First-principles data

crystal	space group	system	theory	remark	result
iridium	Fm-3m, no. 225	vacancy-assisted Si migration, on the Ir sublattice, in a pair with one Ir vacancy	optB86b-vdW on r²SCAN geometries	not checked against measurements	3D migration barrier 1.68 eV; highest transition-state energy among the impurity hops, referenced to the ground-state impurity–vacancy complex 0.09 eV; binding energy of the solute–vacancy pair (positive values mean binding) 0.17 eV
one Ag atom on free-standing monolayer 1H-MoS2 with two neighbouring empty S columns	-	-	r²SCAN+rVV10	this method missed its lab check; a lower state that displaces an atom of the sheet isn't counted	E_bind at the most favourable binding site, free-atom reference, positive when bound 2.89 eV; energy at the most stable site relative to bulk Ag 0.27 eV; energy of the most strongly bound site measured from the adatom state on the pristine sheet -2.02 eV
amorphous InGaZnO4 with 6.9 OH groups/nm²	-	Zn atom (bonded to 2 O of the surface) of the adsorbed product of the step O-H* + O-ZnEt* → (O)2Zn* + C2H6 (earlier: ZnEt2 binds at O-H and loses Et as C2H6), 0.86 nm⁻² coverage	PBEsol ΔSCF on r²SCAN+rVV10 geometries	its lab check passed, but had no case like this; one small patch, and a learned potential made the glass; the surface is metastable, as it has a lower form; the product may have lower forms	ΔBE(Zn 2p3/2) vs. the substrate peak 1.75 eV
gas-phase dissociation Se(SiMe3)F → SeF + SiMe3	-	-	r²SCAN-D4//ωB97X-D3(BJ)	not checked against measurements	BDE at 0 K 3.25 eV
cluster of 6 Bi atoms on a WSe2 monolayer	-	putative global minimum, unreacted with the surface	PBEsol	the same calculation in r2SCAN+rVV10 missed its lab check	binding energy per atom relative to isolated adatoms (positive = bound) 2.19 eV; adatom detachment energy (one atom, final state an isolated adatom) 2.69 eV; Eb = (E_slab + n E_atom − E_cluster/slab)/n 2.45 eV; splitting energy into 4-atom + 2-atom adsorbed clusters 1.49 eV; splitting energy into 3-atom + 3-atom adsorbed clusters 2.72 eV
O vacancy in the interfacial region of orthorhombic Hf0.5Zr0.5O2(100) on amorphous SiO2	-	5.7 Å into the amorphous SiO2 from interface 1, at a site bonded to 2 Si, Fermi level at the VBM of orthorhombic Hf0.5Zr0.5O2, against O2 molecules	HISS	one site in one model; includes a wider rearrangement of the stack; not converged with the cell's size; not checked against measurements	formation energy, charge state +2 -1.81 eV; formation energy, charge state +1 2.16 eV
the gas-phase dissociative ionization e⁻ + SnCl3(O2CH) → SnCl3⁺ + O2CH + 2 e⁻	-	-	r²SCAN-D4//ωB97X-D3(BJ)	not checked against measurements	reaction threshold energy from thermochemistry at 0 K 12.06 eV
zinc-blende aluminum arsenide	F-43m, no. 216	Ti atom occupying an Al lattice site, q = +1, n_def = 1 × 10²⁰ cm⁻³, no scattering by free carriers	HSE06 (partly with r²SCAN force constants) + T-matrix and Boltzmann transport	the same calculation in r2SCAN missed its lab check on dopants that give free carriers	phonon thermal conductivity at room temperature with the defect's mass mismatch but unchanged force constants 84.6 W m-1 K-1
YAG (YAG)	-	Zr atom occupying an Al lattice site, at the 16a Wyckoff position with 6 O nearest neighbours, average distance 1.92 Å	r²SCAN with HSE06 band edges + a polaron self-interaction correction	this method missed its lab check on levels	zero-phonon line for hole capture in charge state 0 5.31 eV; structural relaxation energy after a defect of charge 0 captures a hole 1.08 eV; mean energy of the phonons coupled to hole capture by a centre of charge 0 77 meV; lower bound to the Huang-Rhys S factor for hole capture at a centre in charge state 0 14.0; classical energy barrier for hole capture by multiphonon emission at charge 0 4.14 eV; emission bandwidth at room temperature for hole capture by a center of charge 0 0.72 eV
amorphous In-Zn-O with In:Zn = 5:1	-	O atom (of those within 4 Å) whose 1s level changes most at an O vacancy (charge +2)	r²SCAN ΔSCF	not checked against measurements; a learned potential made the glass; without the cell's charged background, about 0.2 eV higher per unit of positive charge; some sites aren't minima in HSE06; some sites include a lasting rearrangement of the glass	O 1s BE shift vs. the defect-free film's O mean (average of 8 sites) 0.39 eV; shift in O 1s core-electron binding energy (ΔCEBE) from the O average of the film without defects, minimum of 8 sites -0.21 eV; Eb(O 1s, highest of 8 sites) − Eb(O 1s, defect-free film mean) 0.79 eV
activated complex in the gas-phase protolytic reaction between IrF6 and N2H4 that yields Ir(NH2NH)F5 and HF	-	doublet path, step 1 of 2	ωB97X-D3(BJ)	spin-contaminated	interatomic distance R(Ir-F) for the bond cleaved during the reaction 2.19 Å; Mayer bond order for the iridium–fluorine bond that undergoes cleavage in the reaction 0.30; interatomic distance R(H-N) for the bond cleaved during the reaction 1.53 Å; Mayer bond order for the hydrogen–nitrogen bond that undergoes cleavage in the reaction 0.18; r_Ir–N (bond formed during the reaction) 2.82 Å; Mayer bond order of the Ir–N bond formed in the reaction 0.46
Ca-doped tetragonal (P42/nmc) ZrO2 with Ca on 3.12% of cation sites and compensating vacancies on 1.56% of O sites	-	-2% biaxial strain relative to the polar phase's (111) plane, lowest-energy orientation for this phase, one Zr31CaO63 SQS cell	r²SCAN+rVV10	-	Born effective charge Z* of Ca (average) 2.55 e; Born effective charge Z* of Zr (average) 5.41 e; Born effective charge Z* of O (average) -2.70 e
cubic gallium antimonide	-	Ge atom occupying a Ga lattice site	HSE06 + a hydrogenic model with r²SCAN's band mass	an unsure finite-size correction; spin-orbit coupling matters here, and is left out; this method missed its lab check	charge-state transition level (+/0) referenced to the VBM 0.88 eV; charge-state transition level (+/0) under the CBM 0.00 eV
isolated neutral He–Si atom pair	-	projectile: Si, target: He at rest, energy: lab frame, scattering: classical, potential: repulsive part, state: lowest found	scalar-relativistic r²SCAN	not checked against measurements	Sn(E = 802 eV) 194 eV Å²; Sn(E = 2405 eV) 254 eV Å²; Sn(E = 8017 eV) 253 eV Å²; Sn(E = 24050 eV) 217 eV Å²
amorphous In-Ga-Zn-O (In:Ga:Zn = 3:1:2)	-	Ga atom (bonded to 4 O and 1 H; to 5 O without the defect; 1.91 Å from the defect) at an O vacancy holding one H (charge -1; as H on metal; the missing O was bonded to 2 In, 1 Ga and 1 Zn; nearest metals Zn at 1.9 Å, Ga at 2.0 Å, In at 2.1 Å, In at 2.4 Å and Ga at 3.4 Å)	r2SCAN	not checked against measurements; a learned potential made the glass; it may ionize in a larger cell; metals trap two of the electrons, and in HSE06 such forms are almost never as stable as charge +1; without the cell's charged background, about 0.2 eV higher per unit of positive charge; with the core hole its sign may differ	initial-state Ga 1s core-level binding energy shift relative to the Ga average in the defect-free film 0.66 eV; Ga 1s binding energy shift in the initial-state approximation, relative to the same atom without the defect 0.49 eV
gaseous TiHCl⁺	-	doublet, cation of: chlorohydridotitanium	ωB97X-D3(BJ)	-	Ti Hirshfeld charge 1.06 e; H Hirshfeld charge -0.08 e; Cl Hirshfeld charge 0.01 e; Hirshfeld spin on Ti 1.04; Hirshfeld spin on H -0.02; Hirshfeld spin on Cl -0.02
C interstitial solute at the 64° (8 -9 1 12)/(3 2 -5 -18) asymmetric GB in hcp-Ru	-	site ranked 101 of 106 by stability with a machine-learned interatomic potential (1 = most stable), 0.8 solute atoms/nm²	r2SCAN	not checked against measurements	segregation energy relative to the most stable bulk Ru site (negative = bound) 0.72 eV
a free-standing (100) film of 6 cation layers cut from non-polar orthorhombic (Pbcn) ZrO2	-	indexed on a 5.0 × 5.6 × 5.2 Å cell, bare	HSE06 on r²SCAN+rVV10 geometries	not checked against measurements; the Pbcn crystal isn't quite a minimum; it may have no barrier to the lower form; only metastable	surface energy (mean of both faces) 2.05 J/m^2; energy measured from that of the bulk P21/c monoclinic structure 733.0 meV per cation; absolute vacuum-level difference between the two surfaces 0.00 eV
methyl-terminated OSG (SiCOH) with Me/Si ≈ 0.67 (Si27C18O45H54 cell)	-	reaction Si-O + HCl → Si-Cl + H-O of one molecule with one Si-O bond, for one representative 1.62 Å Si–O bond, attacked Si coordinated by 3 O and 1 C, leaving O by 2 Si, Si–O–Si angle 150°	PBE0-D3(BJ) on r²SCAN+rVV10 geometries	the glass is a bond-switching model	calculated Eg(Γ) before the molecule arrives 7.91 eV; calculated band gap Eg of the simulation cell (Γ point, pre-reactive complex) 7.94 eV; calculated Γ-point band gap of the cell at the transition state 7.46 eV; calculated band gap Eg of the simulation cell (Γ point, product) 7.86 eV
the reaction HCOOH* → CHOH* + O* on Mo(110) precovered with 2.3 (Cp) per nm²	-	1.75 nm² cell	RPBE//rev-vdW-DF2	the barrier may be too high, as the path starts above the reactants' lowest state; any barrier to entering the layer is left out	saddle-point energy with respect to the gaseous reactant 0.03 eV
bare Co(0001)	-	C atom (bonded to 2 H, C and S) of intact adsorbed EtSH, coverage 1.19 per nm²	r²SCAN ΔSCF on r²SCAN+rVV10 geometries	its lab check passed, but had no case like this; at best metastable, as a reacted form is lower	carbon 1s electron binding energy below the Fermi level after calibration against a single experimental peak 285.15 eV
m-hafnium oxide	-	complex formed by a C atom occupying an O lattice site and a Si atom occupying a Hf lattice site, charge state +4, 3-fold coordinated O site, C1 symmetry	HSE06 at r²SCAN's lattice	-	average distance between the defect C atom and 2 neighboring O atoms 1.271 Å; average distance between the defect Si atom and 2 neighboring O atoms 1.717 Å
alpha-quartz silica	-	Pd atom occupying a Si lattice site, μ_tot(q = +1) = 1 μB, μ_tot(q = 0) = 2 μB	DD-r²SCAN	the spin is unsure; a lower state was found; such barriers missed their lab check, and real ones can be far lower	Marcus barrier for hole capture in charge state 0 0.37 eV
amorphous SiOCN with 11% H (modelled as Si40O40N18C10H14)	-	reaction Si-N + H2O → Si-OH + H-N of one molecule with one Si-N bond, at one 1.76 Å bond picked as typical, with the attacked Si bonded to 2 O and 2 N, and the leaving N to 3 Si at angles of 119° and 124° to the bond, in the product	r²SCAN+rVV10	the glass is a bond-switching model	internuclear distance r between the attacked silicon and the leaving nitrogen 2.92 Å; interatomic distance from the attacked Si center to the O of the reacting molecule 1.64 Å; d(O_molecule–H_transferred) 2.05 Å; interatomic distance between the departing N and the migrating H 1.02 Å
Si(100)-(2×1) with 0.5 ML OH and 0.5 ML H (one of each on every dimer, OH all on one side of the row)	-	loss peak (mostly the O-H stretch of OH bonded to Si) in the infrared difference spectrum (after less before, reacting groups only, field normal to the surface, 20 cm-1 line width) of the step O-H* + HfCl4 → O-HfCl3* + HCl, 1.2 nm² surface cell	r²SCAN+rVV10	not checked against measurements; this method's intensities are noisy on Si and Ge, and weak ones by twofold or more; the product may have lower forms	loss of infrared intensity per cell, expressed as that of a single line of equal height 40 km/mol
tetragonal (P42/nmc) HfO2 with Al on 12.5% of the cation sites and compensating vacancies on 3.12% of the O sites	-	clamped to the polar phase's (001) plane at +2% biaxial strain, in its own lowest orientation, one quasi-random Hf28Al4O62 cell	LDA	the same calculation in r2SCAN+rVV10 missed its lab check; the tetragonal cell is distorted, and is tetragonal only on average	tr(ε^S)/3 (static, relative) 27.7; out-of-plane static permittivity at fixed strain, fourfold axis in plane 28.8; ε_min^S (static, smallest principal value) 18.7; intermediate principal clamped static permittivity ε^S 25.2; largest principal static dielectric constant at fixed strain 39.1
hydroxylated bixbyite In2O3(111), with 3.4 bridging OH per nm²	-	band of the symmetric Hf-Cl stretch of Cl bonded to Hf (one mode per cell) at the reacting site after the step O-H* + HfCl4 → O-HfCl3* + HCl, 1.8 nm² cell	PBEsol	such values missed their lab check in r2SCAN+rVV10; the product may have lower forms; less sure, as it couples to atoms that were held	harmonic frequency 325 cm⁻¹
isolated chromium atom on a free-standing hexagonal BN monolayer with a divacancy	-	-	HSE06+rVV10 on r²SCAN+rVV10 geometries	not checked against measurements; leaving the opening costs more	trans-sheet penetration energy barrier measured from the as-landed position 0.19 eV
shorted Hf0.5Zr0.5O2 FeCAP (Pca21 phase, (001) orientation) with RuAl(110) on both sides	-	tFE = 6 cation layers, ordered alloy, RuAl (CsCl type) strained to match the FE, single domain, abrupt electrode/FE interfaces, P = 0 for cubic fluorite	RPBE on r²SCAN+rVV10 geometries	the same calculation in HSE06 missed its lab check; the film is so thin that its interfaces distort its middle	n-type SBH (polarization away from the interface) 1.43 eV; electron barrier height for polarization directed toward the interface 1.35 eV; hole barrier height for polarization directed away from the interface 2.72 eV; EF − EV at the interface that the polarisation points towards 2.79 eV
dissociation of adsorbed SiCl3F into adsorbed SiCl2F and an adsorbed Cl atom on Si-terminated IrSi(011) (axes b < a < c)	-	-	rev-vdW-DF2	not checked against measurements	reaction energy at infinite separation of the adsorbed species -1.66 eV
TiN (100), bare	-	reaction MoO2Cl2 → MoO2Cl* + Cl* at a full inhibitor layer of hexamethyldisilazane (bound by SiMe3(NHSiMe3) → Si2C6H18N* + ½ H2; 1.7 per nm²), less one molecule per cell,, surface cell area 1.78 nm²	r²SCAN+rVV10	its electronic state is in doubt	TS bond length of the reacting Mo–Cl pair 3.74 Å; TS bond length of the reacting Cl–Ti pair 2.77 Å
amorphous In-Ga-Zn-O (In:Ga:Zn = 1:2:1)	-	Ga atom (bonded to 5 O; 2.47 Å from the defect) at interstitial H (charge -1; as a hydroxyl; nearest metals Ga at 2.5 Å, Ga at 2.6 Å, Ga at 2.6 Å, Ga at 2.6 Å and In at 2.6 Å)	HSE06 on r²SCAN geometries	such values missed their lab check; a learned potential made the glass; metals trap two of the electrons, and in HSE06 such forms are almost never as stable as charge +1	⁷¹Ga quadrupolar coupling constant C_Q -21.4 MHz